DFT results

When pentakis(dimethylamido)tantalum adsorbed on a full inhibitor layer of acetic acid (bound by AcOH → C2H3O2* + ½ H2; 5.2 per nm²), less one molecule per cell, on bare c-TaN(100) (distorted) (1.54 nm² cell) is calculated with optB88-vdW//r2SCAN+rVV10 (remark: not checked against measurements; its electronic state is in doubt; the ideal slab's distortion is peculiar to this cell), the adsorption energy of the intact molecule, negative when bound is -1.36 eV. We ran optB88-vdW//r2SCAN+rVV10 on the reaction HfCl4 → HfCl3* + Cl* at a full inhibitor layer of 1-hexene (bound by BuCHCH2 → C6H11* + ½ H2; 2.7 per nm²) on bare Cu(111) (1.48 nm² cell) (remark: not checked against measurements; the inhibitors move aside, over an unknown barrier; the top may be a constrained point on the way into the layer) and found that its transition-state energy relative to the separated reactants is -0.55 eV and its TS energy on the inhibited surface relative to that on the uninhibited surface, each at its best site is 0.15 eV. When the reaction Hf(NMe2)4 → C8H23HfN4* + H* (by C-H scission; Hf(NMe2)4 = tetrakis(dimethylamido)hafnium) at a full inhibitor layer of trimethoxy(propyl)silane (bound by Si(nPr)(OMe)3 → SiC5H13O2* + CH3O*; 1.3 per nm²) on bare C54-TiSi2(001) (1.57 nm² cell, gas at 10 Pa) is calculated with transition-state theory on rev-vdW-DF2//r2SCAN+rVV10 (remark: not checked against measurements; an unconfirmed saddle; the slab has a lower form; with estimated vibrations), the Arrhenius E_a of the reaction from the adsorbed state at 250 °C is 0.78 eV, the log10 of the rate constant from the adsorbed state in s⁻¹ at 250 °C is 0.5, the log10 of the back-reaction rate constant in s⁻¹ at 250 °C is 12.5 and the log10 γ (γ = reaction probability per collision) at 250 °C is -13.3. When tricarbonyl(trimethylenemethane)ruthenium adsorbed on a full inhibitor layer of phenol (bound by phenol → C6H5O* + H*; 1.7 per nm²) on a-Si₃N₄ with an areal density of 4.3 per nm² for NH₂ and 4.3 per nm² for NH (1.16 nm² cell) is calculated with rev-vdW-DF2//r2SCAN+rVV10 (remark: not checked against measurements; one patch of a glass that a learned potential made; the slab has a lower form), the adsorption energy of the intact molecule, negative when bound is -0.64 eV. When the reaction O-[C3H9Si]* + Mn(iPr-amd)2 → O-Mn(iPr-amd)* + [C3H9Si]iPr-amd (Mn(iPr-amd)2 = bis(N,N'-diisopropylacetamidinato)manganese) at a full inhibitor layer of (dimethylamino)trimethylsilane (bound by SiMe3(NMe2) + H* → SiC3H9* + C2H7N; 2.8 per nm²) on amorphous SiO₂ surface bearing 4.1 OH groups per nm² (1.45 nm² cell) is calculated with ωB97M-V//r2SCAN+rVV10 (remark: not checked against measurements; a higher saddle may lie on the way; an unconfirmed saddle; one patch of a glass that a learned potential made; the slab has a lower form), the transition-state energy relative to the separated reactants is 2.07 eV and the activation barrier relative to the adsorbed state is 3.14 eV. When HfCl4 adsorbed on a full inhibitor layer of butyl(dimethylamino)dimethylsilane (bound by SiMe2(nBu)(NMe2) + H* → SiC6H15* + C2H7N; 2.5 per nm²), less one molecule per cell, on amorphous HfO2 with 6.7 OH per nm² (1.19 nm² cell) is calculated with optB88-vdW//r2SCAN+rVV10 (remark: not checked against measurements; includes a rearrangement of the surface; one patch of a glass that a learned potential made), the adsorption energy of the intact molecule, negative when bound is -1.65 eV. When the reaction O-H* + RuCp2 → O-Ru(C5H5)* + CpH (RuCp2 = bis(cyclopentadienyl)ruthenium) on 4H-SiC(0001), with one OH on each top Si atom (0.98 nm² cell, gas at 10 Pa) is calculated with transition-state theory on HSE06-D3(BJ)//r2SCAN+rVV10 (remark: r2SCAN+rVV10 missed its lab check on sticking probabilities; a lower path may exist; on the hexagonally stacked one of this polytype's two terraces), the log10 of the net turnover frequency in s⁻¹ at 150 °C, neglecting competing reactions is -30.0, the log10 of the net turnover frequency in s⁻¹ at 250 °C, neglecting competing reactions is -24.3, the log10 of the net turnover frequency in s⁻¹ at 350 °C, neglecting competing reactions is -20.3 and the log10 of the net turnover frequency in s⁻¹ at 450 °C, neglecting competing reactions is -17.5. When MoCl5 adsorbed on a full inhibitor layer of FC6H4NH2 (bound by FC6H4NH2 + OH* → C6H5NF* + H2O; 3.6 per nm²) on amorphous Al₂O₃ surface bearing 7.2 OH groups per nm² (1.11 nm² cell) is calculated with transition-state theory on optB88-vdW//r2SCAN+rVV10 (remark: not checked against measurements; one patch of a glass that a learned potential made; the adsorbed precursor is ionized, so this holds only at about one per cell; the slab has a lower form; with estimated vibrations), the Arrhenius E_a for molecular desorption at 400 °C is 0.89 eV, the base-10 logarithm of the rate constant for desorption of the intact molecule in s⁻¹ at 250 °C is 8.0, the base-10 logarithm of the rate constant for desorption of the intact molecule in s⁻¹ at 400 °C is 9.9 and the base-10 logarithm of the rate constant for desorption of the intact molecule in s⁻¹ at 550 °C is 11.1. We ran transition-state theory on r2SCAN+rVV10 on the reaction HfCp2Cl2 → C10H9Cl2Hf* + H* (by C-H scission; HfCp2Cl2 = dichlorobis(cyclopentadienyl)hafnium) at a full inhibitor layer of aniline (bound by aniline → C6H6N* + ½ H2; 2.7 per nm²) on bare W(110) surface (1.48 nm² cell, gas at 10 Pa) (remark: not checked against measurements; assumes that the H is carried off; with estimated vibrations) and found that its log10 of the net turnover frequency in s⁻¹ at 150 °C, neglecting competing reactions is -9.2, its log10 of the net turnover frequency in s⁻¹ at 250 °C, neglecting competing reactions is -7.8 and its log10 of the net turnover frequency in s⁻¹ at 350 °C, neglecting competing reactions is -6.8. When H2 adsorbed on TiN(111), with a full layer of O in the places of the next N, and H on one O in three, carrying the product of O-H* + Mo(NMe2)4 → O-Mo(NMe2)3* + HNMe2 (0.93 nm² cell) is calculated with RPBE//r2SCAN+rVV10 (remark: not checked against measurements; the precursor's own reaction is doubtful), the adsorption energy of the intact molecule, negative when bound is 0.03 eV. We ran transition-state theory on r2SCAN+rVV10 on the reaction MoO2Cl2 → MoO2Cl* + Cl* on bare NiSi(010), in the setting Pnma, whose b is the shortest axis (1.13 nm² cell, gas at 10 Pa) (remark: this method missed its lab check on sticking probabilities; a higher saddle may lie on the way; a structure isn't fully relaxed; includes a rearrangement of the surface; its electronic state is in doubt; the adsorbed molecule has a nearly broken bond; the path was followed in a higher electronic state; the product can fall back, so it assumes a further step that takes 1 s; the saddle may be that of another motion; the slab has a lower form) and found that its log10 of the net turnover frequency in s⁻¹ at 150 °C, neglecting competing reactions is -7.4, its log10 of the net turnover frequency in s⁻¹ at 250 °C, neglecting competing reactions is -3.7, its log10 of the net turnover frequency in s⁻¹ at 350 °C, neglecting competing reactions is -2.5 and its log10 of the net turnover frequency in s⁻¹ at 450 °C, neglecting competing reactions is -2.1. When the reaction [C4H6O2]H* + RuO4 → [C4H6O2]ORuO2(OH)* at a full inhibitor layer of butanoic acid (bound by nPrCOOH → C4H7O2* + ½ H2; 6.3 per nm²) on bare Ru(0001) surface (1.57 nm² cell) is calculated with r2SCAN+rVV10 (remark: not checked against measurements), the reaction energy before product desorption, relative to the separated reactants is -1.62 eV. When the reaction MoH(C5H5)2* + H2 → MoH2(C5H5)* + CpH on a-TiO₂ at 4.1 OH nm⁻² with surface-bound O-MoH(C₅H₅)₂* from the Cp2MoH2 + O-H* step with H₂ elimination (1.46 nm² cell, gas at 10 Pa) is calculated with transition-state theory on r2SCAN+rVV10 (remark: not checked against measurements; a lower path may exist; one patch of a glass that a learned potential made; the adsorbed and transition states count from slightly different forms of the surface; the reference surface relaxed to a lower form; the surface rearranged as it relaxed; with estimated vibrations), the log10 A (s⁻¹), reaction from the adsorbed state, 250 °C is 9.7 and the log10 of the rate constant from the adsorbed state in s⁻¹ at 250 °C is -5.7. When the reaction Si-H* + GeCl4 → Si-GeCl3* + HCl on Si(110), with one H on each top Si atom (1.25 nm² cell, gas at 10 Pa) is calculated with transition-state theory on rev-vdW-DF2//r2SCAN+rVV10 (remark: this method missed its lab check on sticking probabilities; with estimated vibrations), the log10 of the rate constant from the adsorbed state in s⁻¹ at 250 °C is -8.4. We ran transition-state theory on optB88-vdW//r2SCAN+rVV10 (no better than guessing on published processes) on the initial uptake of bis(hexafluoroacetylacetonato)copper with no inhibitor on bare copper(111) versus amorphous SiO₂, OH coverage 4.1 nm⁻² (precursor at 10 Pa) (remark: r2SCAN+rVV10 missed its lab check on sticking probabilities; first steps on ideal surfaces, not a film's selectivity; one patch of a glass that a learned potential made; the slab has a lower form; this approach missed its lab check on selectivity; uptake on Cu(111) may be too high) and found that its log10 of the uptake rate ratio of Cu(111) to SiO₂ at 250 °C is 1.2. When MoO2Cl2 adsorbed on a full inhibitor layer of aniline (bound by aniline → C6H6N* + ½ H2; 4.3 per nm²), less one molecule per cell, on clean (110) surface of NiAl (0.92 nm² cell) is calculated with transition-state theory on rev-vdW-DF2//r2SCAN+rVV10 (remark: not checked against measurements; with estimated vibrations), the Arrhenius E_a for molecular desorption at 400 °C is 1.86 eV, the base-10 logarithm of the rate constant for desorption of the intact molecule in s⁻¹ at 250 °C is 0.4, the base-10 logarithm of the rate constant for desorption of the intact molecule in s⁻¹ at 400 °C is 4.5 and the base-10 logarithm of the rate constant for desorption of the intact molecule in s⁻¹ at 550 °C is 7.0.